Calculated properties

clean rutile TiO₂(110) surface, ligand transfer O* + COF2 → O-COF* + F*, which hands F to a top Ti atom (originally bonded to 5 O), periodic surface cell, 1.15 nm² in area by transition-state theory on ωB97M-V//r2SCAN+rVV10 (remark: not checked against measurements; sensitive to the slab's thickness) → log10(rate/s⁻¹) per free site, from the gas at 1 Torr and 250 °C 1.8, log10(rate/s⁻¹) per free site, from the gas at 1 Torr and 350 °C 1.5, log10 of the unimolecular rate constant in s⁻¹ at 150 °C, adsorbed state to transition state 1.3, log10 of the unimolecular rate constant in s⁻¹ at 250 °C, adsorbed state to transition state 3.5, log10 of the unimolecular rate constant in s⁻¹ at 350 °C, adsorbed state to transition state 5.0
clean adatom-covered Ge(111)-(2×2) surface, reaction Ge2H6(g) → Ge2H5* + H* (dissociative adsorption; Ge2H5 goes to the Ge adatom and H to the Ge rest atom) at an adatom and the nearest rest atom (bare Ge and bare Ge), slab model with a 1.66 nm² lateral cell by transition-state theory on HSE06-D3(BJ)//r2SCAN+rVV10 (remark: r2SCAN+rVV10 missed its lab check on barriers; a lower path may exist) → log10(rate/s⁻¹) per free site from the gas at 1 Torr, 300 °C -2.1, log10(rate/s⁻¹) per free site from the gas at 1 Torr, 400 °C -1.5, log10(rate/s⁻¹) per free site from the gas at 1 Torr, 500 °C -1.0, log10 of the rate coefficient in s⁻¹ for crossing the barrier out of the adsorbed state at 300 °C 3.7, log10 of the rate coefficient in s⁻¹ for crossing the barrier out of the adsorbed state at 400 °C 5.0, log10 of the rate coefficient in s⁻¹ for crossing the barrier out of the adsorbed state at 500 °C 5.9
α-cristobalite SiO2(101) with 4.9 single silanols per nm², reaction O-SiH2Me* + O3 → O-SiHMe(OOOH)* (oxidant's insertion; following O-H* + SiH3Me → O-SiH2Me* + H2; the grafted Si is bonded to one O of the surface), 1.63 nm² cell by transition-state theory on rev-vdW-DF2//r2SCAN+rVV10 (remark: not checked against measurements; its electronic state is in doubt; one determinant describes ozone poorly) → log10(rate/s⁻¹) per free site from the gas at 1 Torr, 100 °C 3.1, log10(rate/s⁻¹) per free site from the gas at 1 Torr, 200 °C 2.7, log10(rate/s⁻¹) per free site from the gas at 1 Torr, 300 °C 2.5, log10(rate/s⁻¹) per free site from the gas at 1 Torr, 400 °C 2.4, log10 of the rate coefficient in s⁻¹ for crossing the barrier out of the adsorbed state at 100 °C 9.9, log10 of the rate coefficient in s⁻¹ for crossing the barrier out of the adsorbed state at 200 °C 10.1
(100) LiF, ligand transfer F* + SiHCl3 → Cl* + SiHFCl2, which hands Cl to a top Li atom (originally bonded to 5 F), periodic surface cell, 1.18 nm² in area by transition-state theory on HSE06-D3(BJ)//r2SCAN+rVV10 (remark: r2SCAN+rVV10 missed its lab check on barriers; the saddle may be that of another motion) → log10(rate/s⁻¹) per free site, from the gas at 1 Torr and 150 °C -2.0, log10(rate/s⁻¹) per free site, from the gas at 1 Torr and 250 °C -1.4, log10(rate/s⁻¹) per free site, from the gas at 1 Torr and 350 °C -1.0, log10 of the unimolecular rate constant in s⁻¹ at 150 °C, adsorbed state to transition state 2.8, log10 of the unimolecular rate constant in s⁻¹ at 250 °C, adsorbed state to transition state 4.5, log10 of the unimolecular rate constant in s⁻¹ at 350 °C, adsorbed state to transition state 5.7
hydroxylated monoclinic HfO2(-111), with 2.3 terminal OH and 2.3 bridging OH per nm², reaction Ni(CO)4 → Ni(CO)3* + CO (neutral ligand's displacement), 1.31 nm² cell by transition-state theory on ωB97M-V//r2SCAN+rVV10 (remark: not checked against measurements) → log10(rate/s⁻¹) per free site from the gas at 1 Torr, 100 °C -5.0, log10(rate/s⁻¹) per free site from the gas at 1 Torr, 200 °C -3.8, log10(rate/s⁻¹) per free site from the gas at 1 Torr, 300 °C -2.9, log10(rate/s⁻¹) per free site from the gas at 1 Torr, 400 °C -2.3, log10 of the rate coefficient in s⁻¹ for crossing the barrier out of the adsorbed state at 100 °C -3.0, log10 of the rate coefficient in s⁻¹ for crossing the barrier out of the adsorbed state at 200 °C 0.4
β-ZrF₄(100) slab with one ZrF₄ unit added, ligand transfer F* + HBr → Br* + HF, which hands Br to the added Zr atom (originally bonded to 6 F), periodic surface cell, 1.54 nm² in area by transition-state theory on RPBE//r2SCAN+rVV10 (remark: r2SCAN+rVV10 missed its lab check on barriers) → log10(rate/s⁻¹) per free site, from the gas at 1 Torr and 150 °C -3.2, log10(rate/s⁻¹) per free site, from the gas at 1 Torr and 250 °C -2.2, log10(rate/s⁻¹) per free site, from the gas at 1 Torr and 350 °C -1.5
(2×1)-reconstructed Si(100) surface with each dimer atom capped by a single H, etch step H2O2(g) → H2O (near the surface, with no covalent bond to it) + O (on a further Si and a further Si), with the surface's Si-Si parted (the first reaction of H2O2 near the Si-Si dimer bond of (*Si)2(*SiH)SiH; biaxially strained by -2%), simulation box with 1.14 nm² in-plane area by transition-state theory on rev-vdW-DF2//r2SCAN+rVV10 (remark: r2SCAN+rVV10 missed its lab check on barriers; another bond may react more easily) → log10(r/s⁻¹) for barrier crossing per vacant site from the gas at 1 Torr and 25 °C -3.9, log10(r/s⁻¹) for barrier crossing per vacant site from the gas at 1 Torr and 250 °C -1.3, log10(r/s⁻¹) for barrier crossing per vacant site from the gas at 1 Torr and 600 °C 0.3, common logarithm of the rate coefficient in s⁻¹ for crossing the barrier from the adsorbed state at 25 °C 2.6, common logarithm of the rate coefficient in s⁻¹ for crossing the barrier from the adsorbed state at 250 °C 6.3
fluorinated wurtzite ZnO(10-10), with 11.9 F per nm², ligand transfer F* + WCl6 → Cl* + WFCl5, which hands Cl to a top Zn atom (originally bonded to 4 F and 1 O), 1.34 nm² cell by transition-state theory on HSE06-D3(BJ)//r2SCAN+rVV10 (remark: r2SCAN+rVV10 missed its lab check on barriers; the surface is metastable, as it has a lower form) → log10(rate/s⁻¹) per free site, from the gas at 1 Torr and 150 °C 1.1, log10(rate/s⁻¹) per free site, from the gas at 1 Torr and 250 °C 1.1, log10(rate/s⁻¹) per free site, from the gas at 1 Torr and 350 °C 1.0, log10 of the unimolecular rate constant in s⁻¹ at 150 °C, adsorbed state to transition state 5.5, log10 of the unimolecular rate constant in s⁻¹ at 250 °C, adsorbed state to transition state 6.8, log10 of the unimolecular rate constant in s⁻¹ at 350 °C, adsorbed state to transition state 7.7
β-Si₃N₄(0001) surface with 6.0 NH₂/nm² and 6.0 NH/nm², reaction N-SiH2(NHtBu)* + NH2 → N-SiH(NHtBu)* + NH3 (hydrogen abstraction by a radical; following N-H* + SiH2(NHtBu)2 → N-SiH2(NHtBu)* + tBuNH2; the grafted Si is bonded to one NH of the surface), simulation box cross-sectional area: 1.50 nm2 by transition-state theory on RPBE//r2SCAN+rVV10 (remark: not checked against measurements) → log10(r/s⁻¹) per free site from the gas at 1 Torr and 100 °C 3.1, log10(r/s⁻¹) per free site from the gas at 1 Torr and 200 °C 3.1, log10(r/s⁻¹) per free site from the gas at 1 Torr and 300 °C 3.2, log10(r/s⁻¹) per free site from the gas at 1 Torr and 400 °C 3.2
diamond(100)(2×1) with each dimer atom capped by one H, etch step (*C)2CH2 + H(g) → (*C)CH3 + *C• (H• breaking the C-C back bond; once the site has reacted with 1 H2), periodic surface cell, 1.01 nm² in area by transition-state theory on RPBE//r2SCAN+rVV10 (remark: r2SCAN+rVV10 missed its lab check on barriers; semilocal DFT tends to lower or remove radicals' barriers) → log10(rate/s⁻¹) per free site, from the gas at 1 Torr and 25 °C -20.8, log10(rate/s⁻¹) per free site, from the gas at 1 Torr and 250 °C -9.8, log10(rate/s⁻¹) per free site, from the gas at 1 Torr and 600 °C -3.9
NH-terminated TiN(111) with NH at every N site of the next layer, reaction N-H* + WF6 → N-WF5* + HF (first ligand exchange), slab model with a 0.93 nm² lateral cell by transition-state theory on rev-vdW-DF2//r2SCAN+rVV10 (remark: r2SCAN+rVV10 missed its lab check on barriers; a higher saddle may lie on the way; a lower path may exist; the products lie above the transition state) → log10(rate/s⁻¹) per free site from the gas at 1 Torr, 200 °C -6.2, log10(rate/s⁻¹) per free site from the gas at 1 Torr, 300 °C -4.9, log10(rate/s⁻¹) per free site from the gas at 1 Torr, 400 °C -4.0, log10 of the rate coefficient in s⁻¹ for crossing the barrier out of the adsorbed state at 100 °C -10.5, log10 of the rate coefficient in s⁻¹ for crossing the barrier out of the adsorbed state at 200 °C -6.0, log10 of the rate coefficient in s⁻¹ for crossing the barrier out of the adsorbed state at 300 °C -3.0
dimerized Si₀.₅Ge₀.₅(100)-(2×1) with all dimer atoms singly capped by fluorine, etch step (*Ge)(*Si)GeF2 + HF(g) → (*Si)GeF3 + *GeH (HF breaking the Ge-Ge back bond; once the site has reacted with 1 F2), the Ge whose 2.43 Å bond is severed, initially bonded to F (1.72, 1.78 Å), Si (2.40 Å) and Ge (2.43 Å), simulation cell of 1.22 nm² by transition-state theory on HSE06-D3(BJ)//r2SCAN+rVV10 (remark: r2SCAN+rVV10 missed its lab check on barriers; one random arrangement of the alloy) → log10(r/s⁻¹) for barrier crossing per vacant site from the gas at 1 Torr and 25 °C -24.4, log10(r/s⁻¹) for barrier crossing per vacant site from the gas at 1 Torr and 250 °C -12.8, log10(r/s⁻¹) for barrier crossing per vacant site from the gas at 1 Torr and 600 °C -6.5, common logarithm of the rate coefficient in s⁻¹ for crossing the barrier from the adsorbed state at 25 °C -21.2, common logarithm of the rate coefficient in s⁻¹ for crossing the barrier from the adsorbed state at 250 °C -6.8, common logarithm of the rate coefficient in s⁻¹ for crossing the barrier from the adsorbed state at 600 °C 0.9
bare InP(110) facet, reaction WF6 → WF5* + F* (dissociative adsorption), slab model with a 1.47 nm² lateral cell by transition-state theory on rev-vdW-DF2//r2SCAN+rVV10 (remark: r2SCAN+rVV10 missed its lab check on barriers) → log10(rate/s⁻¹) per free site from the gas at 1 Torr, 100 °C -3.1, log10(rate/s⁻¹) per free site from the gas at 1 Torr, 200 °C -2.2, log10(rate/s⁻¹) per free site from the gas at 1 Torr, 300 °C -1.5, log10(rate/s⁻¹) per free site from the gas at 1 Torr, 400 °C -1.0, log10 of the rate coefficient in s⁻¹ for crossing the barrier out of the adsorbed state at 100 °C 1.6, log10 of the rate coefficient in s⁻¹ for crossing the barrier out of the adsorbed state at 200 °C 4.0
bilayer-stepped 4H-SiC(0001), otherwise H-saturated, reaction H(g) + CH3* → CH4(g) (abstraction by a radical) at a surface C atom at a step's edge, neighbouring C site occupied by H, cell area 2.62 nm² by transition-state theory on r2SCAN+rVV10 (remark: this method missed its lab check on barriers) → log10(rate/s⁻¹) per free site from the gas at 1 Torr, 1100 °C 2.3, log10(rate/s⁻¹) per free site from the gas at 1 Torr, 1350 °C 2.8, log10(rate/s⁻¹) per free site from the gas at 1 Torr, 1600 °C 3.1
clean GaN(10-10), reaction Ga(CH3)3(g) → Ga(CH3)2* + CH3* (dissociative adsorption; Ga(CH3)2 goes to the N atom and CH3 to the B atom) at two bonded surface atoms (bare B and bare N), 1.32 nm² cell by transition-state theory on ωB97M-V//r2SCAN+rVV10 (remark: r2SCAN+rVV10 missed its lab check on barriers) → log10(rate/s⁻¹) per free site from the gas at 1 Torr, 700 °C 1.3, log10(rate/s⁻¹) per free site from the gas at 1 Torr, 900 °C 1.0, log10(rate/s⁻¹) per free site from the gas at 1 Torr, 1100 °C 0.7, log10 of the rate coefficient in s⁻¹ for crossing the barrier out of the adsorbed state at 700 °C 7.5, log10 of the rate coefficient in s⁻¹ for crossing the barrier out of the adsorbed state at 900 °C 8.4, log10 of the rate coefficient in s⁻¹ for crossing the barrier out of the adsorbed state at 1100 °C 8.9
hydroxylated MgO(111), with 13.1 bridging OH per nm², reaction O-H* + Si2Cl6 → O-Si(SiCl3)Cl2* + HCl (first ligand exchange; SiCl3 = trichlorosilyl), simulation box cross-sectional area: 0.91 nm2 by transition-state theory on rev-vdW-DF2//r2SCAN+rVV10 (remark: r2SCAN+rVV10 missed its lab check on barriers) → log10(r/s⁻¹) per free site from the gas at 1 Torr and 200 °C -1.6, log10(r/s⁻¹) per free site from the gas at 1 Torr and 300 °C -1.3, log10(r/s⁻¹) per free site from the gas at 1 Torr and 400 °C -1.1, log₁₀ of the barrier-crossing rate constant (s⁻¹) starting from the initial state at 100 °C 6.1, log₁₀ of the barrier-crossing rate constant (s⁻¹) starting from the initial state at 200 °C 7.3, log₁₀ of the barrier-crossing rate constant (s⁻¹) starting from the initial state at 300 °C 8.1
bare Al(111) surface, reaction SiH4 → SiH3* + H* (dissociative adsorption), slab model with a 1.10 nm² lateral cell by transition-state theory on rev-vdW-DF2//r2SCAN+rVV10 (remark: r2SCAN+rVV10 missed its lab check on barriers; a barrierless path may exist; a higher saddle may lie on the way) → log10(rate/s⁻¹) per free site from the gas at 1 Torr, 100 °C -3.6, log10(rate/s⁻¹) per free site from the gas at 1 Torr, 200 °C -2.2, log10(rate/s⁻¹) per free site from the gas at 1 Torr, 300 °C -1.2, log10(rate/s⁻¹) per free site from the gas at 1 Torr, 400 °C -0.5, log10 of the rate coefficient in s⁻¹ for crossing the barrier out of the adsorbed state at 100 °C 2.3, log10 of the rate coefficient in s⁻¹ for crossing the barrier out of the adsorbed state at 200 °C 4.1
otherwise clean GaAs(001)-β2(2×4) surface, reaction H2(g) + CH3* → H* + CH4(g) (exchange with a surface group; the molecule's H atom bonds to the surface group's C atom, and the rest of the molecule stays on the surface) at a surface Ga atom at the trench's edge, neighbouring As site occupied by H, cell area 2.55 nm² by transition-state theory on RPBE//r2SCAN+rVV10 (remark: not checked against measurements) → log10(rate/s⁻¹) per free site from the gas at 1 Torr, 400 °C -9.3, log10(rate/s⁻¹) per free site from the gas at 1 Torr, 550 °C -7.1, log10(rate/s⁻¹) per free site from the gas at 1 Torr, 700 °C -5.5
(110) CuCl, ligand transfer Cl* + HBr → Br* + HCl, which hands Br to a top Cu atom (originally bonded to 3 Cl), periodic surface cell, 1.60 nm² in area by transition-state theory on rev-vdW-DF2//r2SCAN+rVV10 (remark: r2SCAN+rVV10 missed its lab check on barriers; a lower path may exist; the whole slab distorted, so it may not be the real surface) → log10(rate/s⁻¹) per free site, from the gas at 1 Torr and 150 °C 1.9, log10(rate/s⁻¹) per free site, from the gas at 1 Torr and 250 °C 1.9, log10(rate/s⁻¹) per free site, from the gas at 1 Torr and 350 °C 2.0, log10 of the unimolecular rate constant in s⁻¹ at 150 °C, adsorbed state to transition state 8.9, log10 of the unimolecular rate constant in s⁻¹ at 250 °C, adsorbed state to transition state 9.4, log10 of the unimolecular rate constant in s⁻¹ at 350 °C, adsorbed state to transition state 9.8
clean rutile SnO₂(110) surface, etch step NF3(g) → 2 F (each on 1 Sn) + NF (on 1 O) (NF3 breaking its N-F bond), simulation box with 1.29 nm² in-plane area by transition-state theory on RPBE//r2SCAN+rVV10 (remark: not checked against measurements; sensitive to the slab's thickness) → log10(r/s⁻¹) for barrier crossing per vacant site from the gas at 1 Torr and 25 °C -5.4, log10(r/s⁻¹) for barrier crossing per vacant site from the gas at 1 Torr and 250 °C -2.4, log10(r/s⁻¹) for barrier crossing per vacant site from the gas at 1 Torr and 600 °C -0.6
bare GaN (112̄0) surface, reaction PH3(g) → PH2* + H* (dissociative adsorption; PH2 goes to the Ga atom and H to the N atom) at two bonded surface atoms (bare Ga and bare N), simulation box cross-sectional area: 1.14 nm2 by transition-state theory on RPBE//r2SCAN+rVV10 (remark: r2SCAN+rVV10 missed its lab check on barriers) → log10(r/s⁻¹) per free site from the gas at 1 Torr and 700 °C -1.0, log10(r/s⁻¹) per free site from the gas at 1 Torr and 900 °C -0.2, log10(r/s⁻¹) per free site from the gas at 1 Torr and 1100 °C 0.3, common logarithm of the rate coefficient in s⁻¹ for reaction from the adsorbed state at T = 700 °C 7.9
bare AlN(10-10), etch step CF4(g) → CF2 (on 1 N) + 2 F (each on 1 Al), with the surface's Al-N formed, and Al-N parted (CF4 breaking its C-F bond), 0.93 nm² cell by transition-state theory on RPBE//r2SCAN+rVV10 (remark: not checked against measurements; a lower path may exist; crowded by its periodic images) → log10(r/s⁻¹) for barrier crossing per vacant site from the gas at 1 Torr and 25 °C -14.7, log10(r/s⁻¹) for barrier crossing per vacant site from the gas at 1 Torr and 250 °C -6.8, log10(r/s⁻¹) for barrier crossing per vacant site from the gas at 1 Torr and 600 °C -2.4
θ-TaN(0001), with a full layer of NH in the places of the next N, reaction N-Ta(NtBu)(NEt2)2* + NH2 → N-Ta(NtBu)(NEt2)(NEtCHMe)* + NH3 (hydrogen abstraction by a radical; following N-H* + Ta(NtBu)(NEt2)3 → N-Ta(NtBu)(NEt2)2* + HNEt2; the grafted Ta is bonded to one N of the surface), slab model with a 0.89 nm² lateral cell by transition-state theory on r2SCAN+rVV10 (remark: not checked against measurements; a structure isn't fully relaxed; its electronic state is in doubt) → log10(rate/s⁻¹) per free site from the gas at 1 Torr, 400 °C 4.8
GaF3(01-12) at its fivefold site, ligand transfer F* + HBr → Br* + HF, which hands Br to a top Ga atom (originally bonded to 5 F), 2.01 nm² cell by transition-state theory on RPBE//r2SCAN+rVV10 (remark: r2SCAN+rVV10 missed its lab check on barriers; a higher saddle may lie on the way; a lower path may exist; the saddle covers only a later part of the step) → log10(rate/s⁻¹) per free site, from the gas at 1 Torr and 150 °C -2.7, log10(rate/s⁻¹) per free site, from the gas at 1 Torr and 250 °C -1.8, log10(rate/s⁻¹) per free site, from the gas at 1 Torr and 350 °C -1.1, log10 of the rate constant in reciprocal seconds for surmounting the barrier from the start of the path, at 150 °C 4.6, log10 of the rate constant in reciprocal seconds for surmounting the barrier from the start of the path, at 250 °C 6.3, log10 of the rate constant in reciprocal seconds for surmounting the barrier from the start of the path, at 350 °C 7.5